pristine W(110), HfI4 adsorbed on a full inhibitor layer of butanethiol (bound by BuSH → C4H9S* + ½ H2; 6.1 per nm²), surface cell area 1.48 nm² by r2SCAN+rVV10 -> shortest distance from the molecule's Hf to an inhibitor's H 3.41 Å, height of the precursor's Hf above the undisturbed layer's top heavy atom 4.1 Å, net Bader charge of the adsorbed molecule -0.12 e
Si₀.₅Ge₀.₅(100)(2×1) at 1 ML H coverage (one H on each dimer atom), reaction Ge-H* + RuO4 → Ge-(RuO4·H)*, surface cell area 1.22 nm² by r2SCAN+rVV10 (remark: one random arrangement of the alloy) -> H-O distance at the transition state (a bond that the reaction forms) 1.74 Å, O-Ge distance at the transition state (a bond that the reaction forms) 2.54 Å, Ge-H distance at the transition state (a bond that the reaction breaks) 1.59 Å, lower bound on the transition state's imaginary frequency 128 cm-1
clean TiN(100), reaction Mo(cht)(CO)3 → Mo(cht)(CO)2* + CO* (and then CO leaves to the gas; Mo(cht)(CO)3 = tricarbonyl(cycloheptatriene)molybdenum) at a full inhibitor layer of ethanol (bound by EtOH → C2H5O* + ½ H2; 6.7 per nm²), less one molecule per cell,, surface cell area 1.78 nm² by r2SCAN+rVV10 (remark: not checked against measurements) -> reaction energy (from the separated reactants to the adsorbed products) 0.59 eV, reaction energy (from the separated reactants to the separated products) 1.34 eV
amorphous SiO₂ with 4.1 OH/nm², MoO2Cl2 adsorbed on a full inhibitor layer of (dimethylamino)dimethyl(octyl)silane (bound by SiMe2(nOct)(NMe2) + H* → SiC10H23* + C2H7N; 2.8 per nm²), less one molecule per cell,, A = 1.45 nm², P = 10 Pa by transition-state theory on r2SCAN+rVV10 (remark: not checked against measurements; one patch of a glass that a learned potential made; the reference layer relaxed to a lower form; the slab has a lower form; with estimated vibrations) -> log10 of the equilibrium fractional coverage by the intact molecule, ignoring reactions (400 °C) -9.5
bare Cu(111), reaction AlEt3 → AlEt2* + Et* (AlEt3 = triethylaluminium) at a full inhibitor layer of aniline (bound by aniline → C6H6N* + ½ H2; 5.4 per nm²), 1.48 nm² cell, gas at 10 Pa by transition-state theory on optB88-vdW//r2SCAN+rVV10 (remark: not checked against measurements; a structure isn't fully relaxed; a surface atom is drawn up, over an unknown barrier; an inhibitor lifts off the surface, over an unknown barrier; from a constrained structure, not a true saddle; includes a rearrangement of the surface; the inhibitors move aside, over an unknown barrier; with estimated vibrations) -> log10 of the rate constant of the reaction from the adsorbed state in s⁻¹ (250 °C) -25.1
amorphous HfO₂ with 6.7 OH/nm², methoxo(methyl)bis(methylcyclopentadienyl)hafnium adsorbed on a full inhibitor layer of ethanol (bound by EtOH + OH* → C2H5O* + H2O; 5.9 per nm²), less one molecule per cell,, surface cell area 1.19 nm² by rev-vdW-DF2//r2SCAN+rVV10 (remark: not checked against measurements; one patch of a glass that a learned potential made) -> molecular adsorption energy (negative if bound) -0.81 eV
pristine Ru(0001), reaction [C6H6N]* + Al(iBu)3 → iBu* + [C6H6N]Al(iBu)2* (Al(iBu)3 = triisobutylaluminium) at a full inhibitor layer of aniline (bound by aniline → C6H6N* + ½ H2; 1.9 per nm²), surface cell area 1.57 nm² by r2SCAN+rVV10 (remark: not checked against measurements) -> reaction energy (from the separated reactants to the adsorbed products) -1.41 eV
OH-terminated hexagonal La₂O₃(0001) at a coverage of 10.0 OH nm⁻², tetrakis(dimethylamido)hafnium adsorbed on a full inhibitor layer of aniline (bound by aniline + OH* → C6H6N* + H2O; 3.3 per nm²), less one molecule per cell,, surface cell area 1.20 nm² by transition-state theory on HSE06-D3(BJ)//r2SCAN+rVV10 (remark: not checked against measurements; the slab has a lower form; the surface has many forms, and lower ones may exist; with estimated vibrations) -> Arrhenius activation energy of molecular desorption (250 °C) 0.91 eV, log10 of the rate constant of molecular desorption in s⁻¹ (150 °C) 8.2, log10 of the rate constant of molecular desorption in s⁻¹ (250 °C) 10.3, log10 of the rate constant of molecular desorption in s⁻¹ (350 °C) 11.7